According to PBEsol, Fe (Im-3m) (shear plane (110), shear direction [001], remaining stresses zero) has a volume change (at 1.4% shear strain) of 0.0 %, a volume change (at 3.5% shear strain) of 0.1 %, a volume change (at 7% shear strain) of 0.6 %, a volume change (at 10.5% shear strain) of 1.3 %, a volume change (at 14% shear strain) of 2.1 % and a volume change (at 17.5% shear strain) of 2.8 %.
According to rev-vdW-DF2, an ordered monolayer of the carboxylic acid C13H26O2 (R-COOH → RCOO* + ½ H2, R = dodecyl) on unmodified TiC (100) surface (Γ = 4.29 molecules nm⁻², 2/cell) has a number of gauche bonds in the tails of 0 per cell, a mean number of bonds to the surface of 2 per molecule and a mean bond length from the molecule's O to the surface's Ti of 2.06 Å.
According to rev-vdW-DF2, the band of the antisymmetric Si-O stretch of O bonded to C and Si (mixed with the O-C stretch of CH3 bonded to O; one mode per cell) at the reacting site after the step O-H* + SiPh(OMe)3 → O-SiPh(OMe)2* + MeOH on amorphous SiO2 with a surface OH density of 4.1 nm⁻² (slab model with a cell area of 1.5 nm²) (remark: one small patch, and a learned potential made the glass; the product may have lower forms) has a mean length of the stretching bonds of 1.644 Å.
At the r²SCAN+rVV10 level, o-Hf0.5Zr0.5O2 (Pca2₁, polar) ((101)-oriented film at +1% epitaxial strain, biaxial, one Hf16Zr16O64 special quasirandom structure, uniform switching through the Pbcm phase, oxygen ions passing through the cation planes) shows a volume per cation site (at the transition state) of 33.39 Å³ and a calculated band gap (at the transition state) of 4.6 eV.